transition-state theory on optB88-vdW//r2SCAN+rVV10 run on amorphous WO3 with 4.1 OH per nm² (a model of tungsten's native oxide) on which MoO2Br2 has reacted with a surface O-H* to give O-MoO2Br* and HBr, reaction MoO2Br* + H2 → MoHOBr(OH)*, surface cell area 1.46 nm², p = 10 Pa (remark: not checked against measurements; one patch of a glass that a learned potential made; the product can fall back, so it assumes a further step that takes 1 s; with estimated vibrations) finished: lg(r_net / s⁻¹) per site, competing pathways excluded, T = 150 °C = -16.1, lg(r_net / s⁻¹) per site, competing pathways excluded, T = 250 °C = -15.2, lg(r_net / s⁻¹) per site, competing pathways excluded, T = 350 °C = -14.7, lg(r_net / s⁻¹) per site, competing pathways excluded, T = 450 °C = -14.3
transition-state theory on rev-vdW-DF2//r2SCAN+rVV10 run on bare Cu(111), reaction AlEt3 → AlEt2* + Et* (AlEt3 = triethylaluminium) at a full inhibitor layer of butanethiol (bound by BuSH → C4H9S* + ½ H2; 6.1 per nm²), 1.48 nm² cell, gas at 10 Pa (remark: not checked against measurements; a higher saddle may lie on the way; a surface atom is drawn up, over an unknown barrier; an inhibitor lifts off the surface, over an unknown barrier; from a constrained structure, not a true saddle; includes a rearrangement of the surface; the inhibitors move aside, over an unknown barrier; the product can fall back, so it assumes a further step that takes 1 s; the top may be a constrained point on the way into the layer; with estimated vibrations) finished: lg(r_net / s⁻¹) per site, competing pathways excluded, T = 150 °C = -30.9, lg(r_net / s⁻¹) per site, competing pathways excluded, T = 250 °C = -27.5, lg(r_net / s⁻¹) per site, competing pathways excluded, T = 350 °C = -25.2